Ge3Sn (Fm-3m) by WC => volume 20 Å³ per atom
Sc5Ru4Ga (P4/mmm) by vdW-DF2 => volume 18 Å³ per atom